Calculated properties

orthorhombic PbAl2O4 in #33 by hybrid DFT (HSE06) → calculated band gap 4.74 eV